Computed values

1. hexagonal close-packed tin, under 1.5 GPa pressure: LDA (remark: doubtful) mean Fermi velocity 12.43 10⁵ m/s
2. IrAl2 in P4/mmm: PBEsol (remark: doubtful) mean Fermi velocity 8.503 10⁵ m/s
3. ScNi in Pm-3m: WC mean Fermi velocity 6.108 10⁵ m/s
4. B2 MnPd in Pm-3m: TPSS (remark: not the ground state; doubtful) mean Fermi velocity 5.467 10⁵ m/s
5. PbBi in R-3m: LDA mean Fermi velocity 13.59 10⁵ m/s
6. SnMn2W in Fm-3m: PBE mean Fermi velocity 2.790 10⁵ m/s
7. WMoN2 in P3m1, -1.5% biaxial strain in the (10-10) plane: PBE (remark: doubtful: the k-mesh, or the interpolation on it, may be too coarse) mean Fermi velocity 3.379 10⁵ m/s
8. GaAuSe2 in P3m1: r2SCAN (remark: doubtful) mean Fermi velocity 3.500 10⁵ m/s
9. In3Lu in Pm-3m: PBEsol mean Fermi velocity 7.357 10⁵ m/s, shear modulus (Hill average) 28.80 GPa, Young's modulus (Hill average) 75.23 GPa, elastic constant C11 101.6 GPa, elastic constant C12 46.14 GPa, elastic constant C44 29.56 GPa
10. SnBiAu2 in P-6m2: PBE (remark: doubtful) mean Fermi velocity 7.764 10⁵ m/s
11. PdBaO2 in P4/mmm: LDA mean Fermi velocity 2.919 10⁵ m/s
12. thorium monosilicide in P6_3/mmc, uniaxial strain ε = -3% along [0001]: r2SCAN mean Fermi velocity 3.203 10⁵ m/s, uniaxial stress, positive in tension -5.709 GPa
13. Mn2ReSi in Fm-3m: PBEsol mean Fermi velocity 2.776 10⁵ m/s, shear modulus (Hill average) 115.8 GPa, Young's modulus (Hill average) 308.8 GPa, elastic constant C11 440.2 GPa, elastic constant C12 244.2 GPa, elastic constant C44 129.4 GPa
14. Ge3C in P3m1, (0001) biaxial strain, ε = +1.6%: WC (remark: doubtful) mean Fermi velocity 4.191 10⁵ m/s
15. CoMo in Pm-3m: PBEsol (remark: doubtful) mean Fermi velocity 3.051 10⁵ m/s
16. NiPtRu2 in P3m1: LDA mean Fermi velocity 3.163 10⁵ m/s